DFT results

- HfIr (P4/mmm): sX-LDA mean density of states in a window of roughly ±0.2 eV centred on EF 0.692 states/eV per atom, average band velocity magnitude at EF 6.071 10⁵ m/s
- hexagonal dichromium nitride, -0.8% uniaxial strain along [0001]: rMS-RPBEl mean density of states in a window of roughly ±0.2 eV centred on EF 1.007 states/eV per atom, strain energy per atom 0.177 meV atom⁻¹, stress along the uniaxial loading direction (positive for tension) -1.608 GPa